DFT results

orthorhombic HfO2(100) on amorphous SiO2, O atom (bonded to 1 O at 1.42 Å and 2 Hf at 2.03 to 2.16 Å; bonded to the added O; 0.1 Å into the orthorhombic HfO2 from the interface) at interstitial O (charge 0; 1.3 Å into the amorphous SiO2 from the interface) in a stack by PBEsol ΔSCF on HSE06 geometries (remark: atoms' shifts narrowly missed their lab check; one small model of the interface; a final state kept from drawing electrons into an empty level) → core-level O 1s binding-energy shift (relative to the mean line inside the orthorhombic HfO2 without the defect) 2.64 eV, initial-state part of the O 1s shift (relative to the mean line inside the orthorhombic HfO2 without the defect) 2.15 eV, final-state (screening) part of the O 1s shift (relative to the mean line inside the orthorhombic HfO2 without the defect) 0.49 eV
amorphous In-Ga-Zn oxide (In:Ga:Zn = 2:3:1), O atom (neighbours Ga at 1.87 Å (which has 3 O), Ga at 1.90 Å (5 O), Ga at 1.96 Å (5 O); 3.82 Å from the defect) at an O vacancy holding one H (charge -1; as H on metal; the missing O was bonded to 1 In and 2 Ga; nearest metals Ga at 2.0 Å, In at 2.1 Å, Ga at 2.2 Å, Ga at 2.6 Å and Ga at 3.4 Å) by HSE06 ΔSCF on r2SCAN geometries (remark: not checked against measurements; a learned potential made the glass; it may ionize in a larger cell; metals trap two of the electrons, and in HSE06 such forms are almost never as stable as charge +1; without the cell's charged background, about 0.2 eV higher per unit of positive charge) → core-level O 1s binding-energy shift (relative to its element's mean in the defect-free film) -0.62 eV